DFT results

BaCaZr2O6 [Amm2, #38]; rigid-ion Morse (force field); total energy with respect to the P4/mmm structure (form 1) -4.75 meV per atom